Calculated properties

According to DFT (LDA), KC$_2$O$_2$ (No. 12) (remark: doubtful: it includes the strain energy of another functional's geometry) has a ΔE$_f$ of -1.20 eV per atom.
According to SevenNet-0 (machine-learned potential), Cu$_2$Al (No. 139) has a ΔE$_f$ of -0.22 eV per atom. Experimentally, Cu2Al (γ) has a formation enthalpy of -68.9 kJ/mol.
At the MACE-MPA-0 (machine-learned potential) level, Hg$_3$Zn$_3$S$_2$Te$_4$ (No. 156) shows a ΔE$_f$ of -0.32 eV per atom.
At the DFT-r2SCAN level, MgRuO$_4$F (No. 12) shows a ΔE$_f$ of -1.64 eV per atom.
According to PET-MAD-S 1.6 (machine-learned potential), Ba$_2$SrPd$_6$Sn$_3$ (No. 12) has a ΔE$_f$ of -0.75 eV per atom.
At the MACE-MPA-0 (machine-learned potential) level, Cu$_2$CdSnTe$_4$ (No. 121) shows a ΔE$_f$ of -0.25 eV per atom.
At the DFT-PBEsol level, ordered TaGe$_{0.5}$Si$_{1.5}$ (No. 38) shows a ΔE$_f$ of -0.44 eV per atom.
At the DFT-r2SCAN level, TaCu3 (P4/mmm) shows a ΔE$_f$ of 0.09 eV per atom.
According to rMS-RPBEl, Ca$_2$Pd$_3$Ag (No. 166) has a ΔE$_f$ of -0.57 eV per atom.
According to PET-OMat-S (machine-learned potential), ordered Sb$_{0.5}$As$_{2.5}$Ga$_2$ (No. 160) has a ΔE$_f$ of -0.17 eV per atom.
According to rev-vdW-DF2, CaMn$_2$As$_2$ (No. 164) (remark: not the ground state; doubtful: it includes the strain energy of another functional's geometry) has a ΔE$_f$ of -0.32 eV per atom.
According to AM05, SrAg2SiS4 (I222) (remark: doubtful: it includes the strain energy of another functional's geometry) has a ΔE$_f$ of -0.82 eV per atom.